crystal & symmetry & functional & volume [Å³/atom] \\
\hline
MgZnSi2N4 & Pc & PET-MAD-S 1.6 (machine-learned potential) & 10.4 \\
GaIn$_7$As$_8$ & Pmm2, no. 25 & DFT-PBE & 29.3 \\
Sn$_2$AuCu$_5$ & Amm2, no. 38 & DFT-PBEsol & 14.8 \\
ZrSn2S3Se3 & P3m1 & PBE+D3(BJ) & 23.7 \\